| Formula | Symmetry | System | Theory | Remark | Result |
|---|---|---|---|---|---|
| β-Si3N4 | P63/m | S on N's site, 2c (on the threefold axis) N site, charge -1, no free-carrier scattering, 1e20 defects/cm³, averaged over directions | PBEsol (partly with r²SCAN force constants) + T-matrix and Boltzmann transport | the same calculation in r2SCAN missed its lab check on dopants that give free carriers; the defect's scattering is probably a little low; this method makes the pure crystal's conductivity far too high | lattice thermal conductivity at 300 K (with only the defect's force-constant change) 92.2 W/(m K) |
| monoclinic HfO2 | P21/c | Zr-La pair (ZrHf–LaHf), charge +1, spin 1, about C1 symmetry, nucleus: O with 1 O at 2.10 Å and 4 Hf at 2.20 to 2.45 Å, 4.9 Å from the atom with the most spin | DD-PBE0 on HSE06 geometries | - | isotropic ¹⁷O hyperfine coupling a -35.8 MHz; axial ¹⁷O hyperfine coupling b (A∥ = a + 2b) -35.9 MHz; quadrupole coupling eQVzz/h of ¹⁷O -7.00 MHz; net spin on the atom (in its Voronoi cell) 0.441 electrons |
| F-43m AlAs host with cadmium incorporated at 3.12% of the aluminum lattice positions (6.8×10²⁰ cm⁻³) | - | neutral dopants in a periodic supercell, undoped r2SCAN lattice parameters, without SOC | HSE06 on r²SCAN geometries | not checked against measurements | number of free holes per dopant 1; calculated band gap of the undoped host 2.086 eV |
| interstitial O near the a-Al2O3/a-In3GaZn2O8 interface | - | 1.4 Å from interface 2 inside amorphous Al2O3, coordinated by 1 Al + 2 O in the +2 charge state and by 3 Al + 1 In in the -2 state | HISS | one site in one model; a metastable level in HSE06; the same calculation in HSE06 missed its lab check | transition level above valence band of amorphous In3GaZn2O8 (0/-1) 2.14 eV |
| InP | - | vacancy-C pair (VP–CP), charge +1, spin 1/2, about Cs symmetry, nucleus: In with 4 P at 2.55 to 2.59 Å, 4.11 Å from the atom with the most spin, mean of 2 alike | DD-PBE0 on HSE06 geometries | this charge is never the stable one | net spin on the atom (in its Voronoi cell) 0.009 electrons |
| (101)-oriented alpha-cristobalite SiO2 with a silanol number of 4.9 OH/nm2 (all single silanols) | - | reaction O-SiH2Me* + O → O-SiH2(CH2)* + OH (hydrogen abstraction by a radical; following O-H* + SiH3Me → O-SiH2Me* + H2; the grafted Si is bonded to one O of the surface), in-plane supercell area of 1.63 nm² | r²SCAN+rVV10 | - | highest occupied level of the slab (before the step, relative to vacuum) -7.92 eV; lowest unoccupied level of the slab (before the step, relative to vacuum) -1.47 eV; highest occupied level of the slab (after the step, with any gaseous product gone, relative to vacuum) -6.52 eV; lowest unoccupied level of the slab (after the step, with any gaseous product gone, relative to vacuum) -3.44 eV |
| added argon atom in amorphous WN | - | in one cell, at the highest saddle of the easiest endless path, with nearby atoms W 2.22, N 2.35, N 2.41, W 2.47, N 2.54 Å away, without zero-point energy | r²SCAN | not checked against measurements; for H in metallic glasses such barriers are mostly above the measured ones; a learned potential made the glass | activation energy of permeation (per atom, from Ar gas) 9.52 eV |
| non-crystalline In-Ga oxide of metal composition In:Ga = 2:1 | - | O atom (neighbours In at 2.10 Å (which has 6 O), In at 2.19 Å (6 O), In at 2.34 Å (6 O), In at 2.38 Å (6 O)), melt-quench model no. 7, without defects, 1 eV smearing, energy calibration from the experimental ZnO peak position | LAK with a full core hole on r²SCAN geometries | such values missed their lab check; a learned potential made the glass | onset of the O K-edge absorption (where the cross-section reaches 0.25 Mb) 531.37 eV; centroid of the O K-edge absorption (over 528 to 548 eV) 537.75 eV; peak energy of the O K-edge absorption (1st of 3 peaks) 533.9 eV; peak energy of the O K-edge absorption (2nd of 3 peaks) 536.8 eV; peak energy of the O K-edge absorption (3rd of 3 peaks) 539.6 eV |
| Si | - | Sn-Au pair (SnSi–AuSi), charge +1, spin 1, about C3v symmetry, nucleus: Sn with 3 Si at 2.54 Å and 1 Au at 2.70 Å, part of the defect, 2.7 Å from the atom with the most spin | PBEsol on HSE06 geometries | the ground state is unsure; rough, as it's sensitive to the k-mesh; the isotropic part lacks core polarization | isotropic ¹¹⁹Sn hyperfine coupling a 34.4 MHz; axial ¹¹⁹Sn hyperfine coupling b (A∥ = a + 2b) 3.58 MHz |
| NH2NH adsorbed on Ir(211) precovered with 1.6 hfac per nm² | - | 1.82 nm² cell, hfac: hexafluoroacetylacetonate | rev-vdW-DF2 | this method missed its lab check on clean surfaces | formation energy (against NH3(g) and H2(g)) -0.11 eV |
| SiH2CH3 adsorbed on Si-terminated IrSi(011) (axes b < a < c) with 5.1 F per nm² adsorbed beforehand | - | in-plane cell area 1.57 nm² | rev-vdW-DF2 | - | net Bader charge on the adsorbate 0.74 e; work function change on adsorption -0.41 eV; highest harmonic wavenumber of the adsorbate 3028 cm-1 |
| non-crystalline In-Zn oxide of metal composition In:Zn = 2:1 | - | O atom (neighbours Zn at 2.17 Å (which has 5 O), In at 2.27 Å (5 O), In at 2.28 Å (5 O), In at 2.30 Å (5 O), In at 2.31 Å (6 O); 2.33 Å from the defect) at an O vacancy (charge 0; the missing O was bonded to 3 In; nearest metals In at 1.7 Å, In at 2.3 Å, In at 2.5 Å, In at 3.0 Å and In at 3.2 Å) | HSE06 ΔSCF on r²SCAN geometries | not checked against measurements; a learned potential made the glass; the structure isn't a minimum in HSE06 | core-level O 1s binding-energy shift (relative to its element's mean in the defect-free film) 0.33 eV |
| TaN | Fm-3m | - | PBEsol + non-self-consistent spin-orbit coupling on rescaled r²SCAN geometries | - | bulk density of states at the Fermi level 0.390 states/(eV atom) |
| cubic Y2O3 | - | Ca-Ca pair (CaY–CaY), most stable geometry for each charge state | HSE06 | the pair may not be bound; not checked against measurements | relaxation volume (charge -2, Fermi level at the valence band top) 7.4 Å³; relaxation volume (charge -2, Fermi level at the conduction band bottom) -1.9 Å³; slope of the formation energy with tensile biaxial strain in the (001) plane (charge -2, Fermi level at the valence band top, minimum over orientations) -74 meV/%; slope of the formation energy with tensile biaxial strain in the (001) plane (charge -2, Fermi level at the valence band top, maximum over orientations) -68 meV/%; slope of the formation energy with tensile strain under uniaxial stress along [110] (charge -2, Fermi level at the valence band top, minimum over orientations) -34 meV/%; slope of the formation energy with tensile strain under uniaxial stress along [110] (charge -2, Fermi level at the valence band top, maximum over orientations) -23 meV/% |
| NiSi | Pnma | K-on-Si substitution (KSi), Δμ_i ≤ 0 and vacancy E_f ≥ 0 as the only bounds on the rich limits, no limits from other compounds | PBEsol on r²SCAN geometries | not checked against measurements | solution energy (Ni-rich, K from bulk K) 3.72 eV; solution energy (Si-rich, K from bulk K) 4.90 eV |
| non-crystalline In-Zn oxide of metal composition In:Zn = 5:1 | - | In atom (bonded to 6 O at 2.10 to 2.42 Å), defect-free quenched configuration #5 | r²SCAN | such values missed their lab check, which had only other elements; a learned potential made the glass; the sign means little, as η is near 1 | quadrupole coupling C_Q of ¹¹⁵In 175 MHz; field-gradient asymmetry η 0.98 |
| amorphous Ta2O5 with a surface OH concentration of 4.7 per nm² | - | reaction O-Zr(NEtMe)3* + H2O → O-Zr(NEtMe)2(OH)* + HNEtMe (co-reactant's ligand exchange; following O-H* + Zr(NEtMe)4 → O-Zr(NEtMe)3* + HNEtMe; the grafted Zr is bonded to one O and one OH of the surface), A = 1.27 nm² per surface cell | r²SCAN+rVV10 | not checked against measurements; one patch of a glass that a learned potential made; other bonds change too | reaction energy (from the separated reactants to the separated products) -0.23 eV; reaction energy (from the separated reactants to the adsorbed products, before desorption) -1.25 eV; desorption energy of the gaseous product 1.02 eV |
| aqueous Si-Si bond cleavage of Si(OH)F-Si by water with H3PO4 assisting, ten-atom silicon cage capped with H, edge site, as on the (100) face (cluster model) | - | associative pathway, 3 additional explicit waters, etchant concentration 1 mol/L | ωB97M-V/C-PCM//B3LYP-D4 | this method missed its lab check | Gibbs energy barrier at 25 °C (largest rise from the reactants or any minimum reached first) 102.0 kJ/mol; log10 of the Eyring rate per bond in s⁻¹ (25 °C, 1 mol/L of etchant) -5.1 |
| monoclinic ZrO2 | P21/c | Tc-on-Zr substitution (TcZr), charge -3, spin 1, about C1 symmetry, nucleus: Zr with 7 O at 2.05 to 2.29 Å, 3.19 Å from the atom with the most spin | HSE06 | hardly checked against measurements for such a metal; this charge is never the stable one; the ground state is unsure; the isotropic part is numerically unsure by about 3 MHz; the isotropic part lacks core polarization | isotropic ⁹¹Zr hyperfine coupling a -5.96 MHz |
| gas-phase reaction AlH(CH3)2 + H2 → AlH2(CH3) + CH4 | - | - | ωB97M-V//ωB97X-D3(BJ) | this method missed its lab check on activation energies | activation enthalpy at 298 K (from separated reactants, singlet path) 111.3 kJ/mol |
| cubic diamond (C) | - | Ru on a lattice site (RuC), charge -1, spin 1/2, about C3v symmetry, nucleus: C with 3 C at 1.49 to 1.50 Å and 1 Ru at 1.81 Å, 1.81 Å from the atom with the most spin | DD-PBE0 on HSE06 geometries | - | isotropic ¹³C hyperfine coupling a 57.1 MHz; axial ¹³C hyperfine coupling b (A∥ = a + 2b) 27.0 MHz; net spin on the atom (in its Voronoi cell) 0.217 electrons |
| Mg substituting for one Mo atom at a depth of 5.2 Å in Mo(111) | - | - | r²SCAN+rVV10 on rescaled rev-vdW-DF2 geometries | the same calculation in rev-vdW-DF2 missed its lab check on pure metals | substitution energy (Mg taken from solid Mg, Mo returned to solid Mo) 1.41 eV |
| BN | F-43m | vacancy of B next to interstitial H, charge 0, spin 1, about C3v symmetry, nucleus: N with 4 B at 1.56 to 1.58 Å, 2.45 Å from the atom with the most spin, mean of 3 alike | PBEsol on HSE06 geometries | - | isotropic ¹⁴N hyperfine coupling a 2.28 MHz; axial ¹⁴N hyperfine coupling b (A∥ = a + 2b) 1.17 MHz; quadrupole coupling eQVzz/h of ¹⁴N 0.18 MHz; net spin on the atom (in its Voronoi cell) 0.037 electrons |
| Si4O5N2 on Si(001) | - | N atom (bonded to 3 Si at 1.70 to 1.72 Å; 4.7 Å from the defect's centre; 3.7 Å into the amorphous Si4O5N2 from the other interface) at interstitial H (charge -1; 4.2 Å into the amorphous Si4O5N2 from the interface) in a stack | PBEsol ΔSCF on HSE06 geometries | atoms' shifts narrowly missed their lab check; one small model of the interface | core-level N 1s binding-energy shift (relative to the mean line inside the amorphous Si4O5N2 without the defect) -0.27 eV; initial-state part of the N 1s shift (relative to the mean line inside the amorphous Si4O5N2 without the defect) -0.45 eV; final-state (screening) part of the N 1s shift (relative to the mean line inside the amorphous Si4O5N2 without the defect) 0.18 eV |